Computed values

crystal	case	functional	remark	result
gas-phase dissociation SiH3(NEt2) → SiH2(NEt2) + H	-	ωB97M-V//ωB97X-D3(BJ)	not checked against measurements	0 K bond dissociation energy 3.79 eV
amorphous InGaZnO₄ with a low mass density of 5.24 g cm⁻³	O atom (bonded to 1 In, 1 Ga and 1 Zn; 3.10 Å from the defect) at an O vacancy holding two H (charge +2; as one H on metal and a hydroxyl; the missing O was bonded to 2 In and 1 Ga; nearest metals Ga at 1.8 Å, In at 2.3 Å, In at 2.4 Å, Ga at 3.2 Å and In at 3.4 Å)	r2SCAN	not checked against measurements; a learned potential made the glass; without the cell's charged background, about 0.2 eV higher per unit of positive charge; with the core hole its sign may differ	O 1s binding energy shift in the initial-state approximation, relative to the O mean in the pristine film 0.40 eV; O 1s binding energy shift in the initial-state approximation, relative to the same atom without the defect 0.52 eV
the gas-phase dissociative electron attachment e⁻ + IrO(OH) → IrO + OH⁻	-	B2GP-PLYP-D3(BJ)//ωB97X-D3(BJ)	not checked against measurements; a ground state's spin is unsure	thermodynamic energy threshold E_thr at 0 K 2.93 eV
first transition state in the aqueous cleavage of the Si-H bond of Si(SiH3)(PH2)(OH)-H (a cluster model of silicon with phosphorus) by HF	3 further explicit waters, etchant at 1 mol/L, associative path; at this point: Si-F forms and 2 H transfers	B3LYP-D4/C-PCM	-	distance between the central Si and the leaving H 1.489 Å; magnitude of the imaginary wavenumber 293 cm^-1; bond-forming Si–F distance 1.893 Å; ∠(forming bond, bond to LG) 86 deg